With DFT (PBE), we obtain for a neutral vacant phosphorus site (VP) (site 1 of 3) in Ga$_{2}$NP (P3m1, #156) (supercell size: 36 atoms) a mean outward NN displacement Δr around the defect of -0.281 Å and a largest host-atom relaxation distance of 0.314 Å.

With DFT (PBEsol), we obtain for a neutral vacant indium site (VIn) (site 2 of 2) in InGaAlN$_{3}$ (P3m1, #156) (supercell size: 36 atoms) a mean outward NN displacement Δr around the defect of 0.029 Å and a largest host-atom relaxation distance of 0.176 Å.

Calculations on a neutral silicon antisite on the carbon site (SiC) (site 1 of 3) in SiC (C2, #5) (supercell size: 30 atoms) with DFT (PBEsol) yield a mean outward NN displacement Δr around the defect of 0.300 Å and a largest host-atom relaxation distance of 0.538 Å.

With PBE+D3(BJ), we obtain for a neutral vacant sulfur site (VS) (site 1 of 4) in TaWS$_{4}$ (Cm, #8) (supercell size: 36 atoms) a mean outward NN displacement Δr around the defect of 0.056 Å and a largest host-atom relaxation distance of 0.075 Å.

With r2SCAN meta-GGA, we obtain for a neutral vacant bismuth site (VBi) in C15 KBi$_{2}$ (supercell size: 24 atoms) a mean outward NN displacement Δr around the defect of 0.011 Å and a largest host-atom relaxation distance of 0.055 Å.

With DFT (PBEsol), we obtain for neutral antisite germanium on the selenium sublattice (GeSe) in Ge3SSeTe (Cm) (calculated in a cell of 24 atoms) a mean outward NN displacement Δr around the defect of -0.124 Å and a largest host-atom relaxation distance of 0.182 Å.

With DFT (PBE), we obtain for a neutral vacant aluminum site (VAl) (site 5 of 5) in WMoAl$_{10}$ (P312, #149) (supercell size: 36 atoms) a mean outward NN displacement Δr around the defect of -0.022 Å and a largest host-atom relaxation distance of 0.139 Å.

With DFT (PBE), we obtain for a neutral vacant selenium site (VSe) in Pb$_{3}$SSe$_{2}$ (Immm, #71) (supercell size: 30 atoms) a mean outward NN displacement Δr around the defect of -0.073 Å and a largest host-atom relaxation distance of 0.116 Å.

Calculations on a neutral iron antisite on the germanium site (FeGe) in Cu$_{2}$FeGeS$_{4}$ (I$\bar{4}$2m, #121) (supercell size: 32 atoms) with DFT (PBE) (remark: not the ground state) yield a mean outward NN displacement Δr around the defect of -0.033 Å and a largest host-atom relaxation distance of 0.042 Å.

Calculations on a neutral vacant mercury site (VHg) in Li$_{4}$Na$_{2}$HgPb (P4/mmm, #123) (supercell size: 32 atoms) with r2SCAN meta-GGA yield a mean outward NN displacement Δr around the defect of 0.066 Å and a largest host-atom relaxation distance of 0.108 Å.

Calculations on a neutral Si vacancy (next to 4 Si) in SnSi3Ge4 (P3m1) (32-atom cell) with DFT (PBE) yield a mean outward NN displacement Δr around the defect of -0.566 Å and a largest host-atom relaxation distance of 1.972 Å.

Calculations on a neutral strontium antisite on the tungsten site (SrW) in BaSrMgWO$_{6}$ (F$\bar{4}$3m, #216) (supercell size: 40 atoms) with DFT (PBE) yield a mean outward NN displacement Δr around the defect of 0.264 Å and a largest host-atom relaxation distance of 0.730 Å.

Calculations on a neutral vacant rubidium site (VRb) (4-fold site) in Rb$_{2}$SnO$_{2}$ (P2$_{1}$2$_{1}$2$_{1}$, #19) (supercell size: 40 atoms) with DFT (PBE) yield a mean outward NN displacement Δr around the defect of 0.140 Å and a largest host-atom relaxation distance of 0.531 Å.

With rev-vdW-DF2, we obtain for a neutral vacant oxygen site (VO) (site 4 of 6) in MgSnO$_{2}$ (Pm, #6) (supercell size: 24 atoms) a mean outward NN displacement Δr around the defect of -0.047 Å and a largest host-atom relaxation distance of 0.310 Å.

Calculations on a neutral vacant aluminum site (VAl) (site 1 of 4) in InAl$_{4}$P$_{3}$As$_{2}$ (R3m, #160) (supercell size: 40 atoms) with r2SCAN meta-GGA yield a mean outward NN displacement Δr around the defect of 0.020 Å and a largest host-atom relaxation distance of 0.334 Å.

With DFT (PBEsol), we obtain for a neutral vacant barium site (VBa) in BaTiO$_{3}$ (Pm, #6) (supercell size: 30 atoms) a mean outward NN displacement Δr around the defect of 0.040 Å and a largest host-atom relaxation distance of 0.098 Å.

Calculations on a neutral arsenic antisite on the mercury site (AsHg) in HgZn$_{4}$As$_{3}$ (P4/mmm, #123) (supercell size: 32 atoms) with DFT (PBEsol) yield a mean outward NN displacement Δr around the defect of -0.346 Å and a largest host-atom relaxation distance of 0.612 Å.

Calculations on a neutral vacant vanadium site (Va$_{V}$) in VNbSe$_{4}$ (P$\bar{6}$m2, #187) (supercell size: 24 atoms) with PBE+D3(BJ) yield a mean outward NN displacement Δr around the defect of -0.007 Å and a largest host-atom relaxation distance of 0.075 Å.

With DFT (PBE), we obtain for a neutral lanthanum antisite on the niobium site (LaNb) (site 2 of 2) in LaYNb$_{2}$O$_{8}$ (C2, #5) (supercell size: 24 atoms) a mean outward NN displacement Δr around the defect of 0.416 Å and a largest host-atom relaxation distance of 0.523 Å.

Calculations on a neutral vacant molybdenum site (VMo) (site 1 of 3) in NbMo$_{3}$S$_{7}$Se (P3m1, #156) (supercell size: 36 atoms) with PBE+D3(BJ) yield a mean outward NN displacement Δr around the defect of -0.029 Å and a largest host-atom relaxation distance of 0.180 Å.

With r2SCAN meta-GGA, we obtain for a neutral aluminum antisite on the platinum site (AlPt) in fluorite-type PtAl$_{2}$ (Fm$\bar{3}$m, #225) (supercell size: 48 atoms) a mean outward NN displacement Δr around the defect of 0.095 Å and a largest host-atom relaxation distance of 0.095 Å.

Calculations on a neutral Hf-on-Ti antisite (next to 6 N) in Hf2TiCN2 (P3m1) (36-atom cell) with DFT (PBE) yield a mean outward NN displacement Δr around the defect of 0.026 Å and a largest host-atom relaxation distance of 0.046 Å.

Calculations on a neutral vacant nitrogen site (VN) (next to 6 Ta) in TaNbN$_{2}$ (P$\bar{6}$m2, #187) (supercell size: 32 atoms) with DFT (PBE) yield a mean outward NN displacement Δr around the defect of 0.010 Å and a largest host-atom relaxation distance of 0.019 Å.

With r2SCAN meta-GGA, we obtain for a neutral molybdenum antisite on the zirconium site (MoZr) (site 2 of 3) in Zr$_{3}$WMo$_{2}$N$_{6}$ (P1, #1) (supercell size: 36 atoms) a mean outward NN displacement Δr around the defect of -0.026 Å and a largest host-atom relaxation distance of 0.082 Å.